Simulation summary

MGGAC predicts that B2Ir3Pu [P6/mmm] (+2.4% (0001) biaxial strain, out-of-plane dimension fixed) has a net moment of 0.88 μB per atom.
rVV10 predicts that C14H10N4O4 [P-1] (at 0.5 gigapascals) has a mean electron mass of 3.69 electron masses.
GGA-PBEsol gives LuO6SbZn2 [R3] a bulk modulus of 165 GPa.
r²SCAN gives AgH2NaS2 [Pm] a lattice constant a of 3.916 Å, a lattice constant b of 4.484 Å, a lattice constant c of 6.086 Å, a density of 3.070 g/cm³, a mean distance to the nearest neighbour of 1.783 Å and a β of the conventional cell of 94.36 °.
rSCAN predicts that CrFeIr2 [Pmmm] has a net moment of 1.49 μB per atom.
SCAN predicts that MoNTa [P4/nmm] (at 3 gigapascals) has a density of states within about 0.2 eV of the Fermi level of 0.257 states/eV per atom.
PET-OMAD-S (machine-learned potential) predicts that Hg2PbSe2Te [Immm] has an energy of formation of -0.19 eV per atom.
r²SCAN gives Sb2Zn3 [C2/m] (under biaxial strain of +2.4% in the (010) plane) a longest distance from Sb to its first shell of neighbours of 3.617 Å and a strain normal to the (010) plane of -1.037 %.
OFR2 predicts that CaCu4P2 [P4_2/mnm] has a density of states within about 0.4 eV of the Fermi level of 0.201 states/eV per atom.
r²SCAN gives O3PbSn [P4/mbm] a lattice constant a of 5.714 Å, a lattice constant c of 4.147 Å, a density of 9.172 g/cm³ and a mean distance to the nearest neighbour of 2.177 Å. In experiments on O3PbSn (phase not stated), the density is 8.1 g/cm³.
PET-OMAD-S (machine-learned potential) predicts that SrCuZnAs2 [C2] has a volume of 19.8 Å³ per atom.
vdW-DF2 predicts that ordered Cs0.5Na0.5MgP [P4mm] has a calculated band gap of 0.87 eV.
rev-vdW-DF2 predicts that ordered W0.25Mo0.75SSe0.5Te0.5 [P3m1] (4% unlike-species pairs, P3m1 ordering) has an energy relative to the P3m1 order with 0% unlike pairs of -0.290 meV/atom.
WC gives Cd5Sn3 [P4/mmm] a density of states within about 0.2 eV of the Fermi level of 0.417 states/eV per atom.
GGA-PBEsol gives ordered GeCdS1.5Te0.5 [Cm] (remark: doubtful: the gap is so narrow that the bands may be crossed or inverted) a calculated band gap of 0.05 eV.
HSE gives Se4Ta5 [I4/m] an energy of formation of -0.60 eV per atom.
LAK gives CaNO2Ta [I4/mcm] a volume of 12.4 Å³ per atom.
HSE gives CaCd2S3 [C2/m] a bulk modulus of 72 GPa.
GGA-PBEsol predicts that O3Sb2 [P6_3mc] has a hole mass (harmonic mean over directions) of 0.875 m_e.
r²SCAN predicts that Cr6InSi [Pm-3] (+2% (001) biaxial strain, out-of-plane dimension fixed) has a mean distance to the nearest neighbour of 2.116 Å, a shortest distance from Si to its first shell of neighbours of 2.523 Å and a longest distance from Si to its first shell of neighbours of 2.559 Å.
GGA-PBEsol predicts that Al2Mg3S6 [R3] (in the Mg3Al2Se6 lattice) has a calculated band gap of 2.38 eV.
Stillinger-Weber (force field) gives ordered Hg0.5Zn0.5Se0.125S0.125Te0.75 [P1] (under biaxial strain of +2.4% in the (001) plane) an energy relative to the unstrained cell of 8.373 meV/atom and a mean in-plane stress, positive in tension of 1.891 GPa.
rigid-ion Morse (force field) gives SrZn2O3 [Immm] a bulk modulus of 125 GPa.
r²SCAN gives ordered Ta0.5Nb0.5As0.5P0.5 [Cm] an energy of formation of -0.88 eV per atom.